Computed values

Calculations on the etch step (*O)2SiF2 + COF2(g) → (*O)SiF3 + *OCOF (COF2 breaking the Si-O back bond) on a-SiO2 with F at an areal density of 4.1 × 10¹⁴ cm⁻² (reacting Si: initial d(Si-F) = 1.56, 1.58 Å, d(Si-O) = 1.60, 1.61 Å, 1.61 Å bond broken, 1.45 nm² supercell) with r2SCAN+rVV10 (remark: one patch of a glass that a learned potential made; one site of one small amorphous model; the surface is metastable, as it has a lower form) yield a zero-point correction to the activation barrier (from the adsorbed state) of -0.02 eV, a zero-point correction to the transition-state energy (relative to the separated reactants) of 0.00 eV, a zero-point correction to the adsorption energy before reaction of 0.02 eV and a zero-point correction to the reaction energy (from the separated reactants to the product) of 0.04 eV. With r2SCAN+rVV10, we obtain for the etch step (*Si)3Si(CH3) + HF(g) + H2O(g) → (*Si)2SiF(CH3) + *SiH + H2O(g) (HF breaking the Si-Si back bond, with H2O as the proton's relay) on CH3-terminated Si(111) (one CH3 per top-layer Si) (1.15 nm² slab model) a zero-point correction to the activation barrier (from the adsorbed state) of -0.07 eV, a zero-point correction to the transition-state energy (relative to the separated reactants) of 0.06 eV, a zero-point correction to the co-adsorption energy of both molecules before reaction of 0.14 eV and a zero-point correction to the reaction energy (from the separated reactants to the separated products) of 0.05 eV. With r2SCAN+rVV10, we obtain for the reaction SiH2Cl* + H* → SiH2* + HCl(g) (elimination from an adsorbed fragment; the group's Cl leaves with the other site's H) at two bonded surface atoms (Ge-SiH2Cl and Ge-H) on Ge(110) surface with its remaining dangling bonds terminated by H (lateral cell area of 1.36 nm²) a zero-point correction to the activation barrier of -0.08 eV. With r2SCAN+rVV10, we obtain for the etch step (*Si)GeH3 → *SiH + GeH2(g) (GeH2 leaving; once the site has reacted with 2 H2) on H-covered Si0.5Ge0.5(100) surface (2×1, 1 H on each dimer atom) (site: Ge, initial bonds (Å): H 1.53, H 1.53, H 1.54, Si 2.39, bonds broken: 1.53 and 2.39 Å, cell area: 1.22 nm²) (remark: one random arrangement of the alloy; the saddle covers only part of the step) a zero-point correction to the activation barrier of -0.07 eV.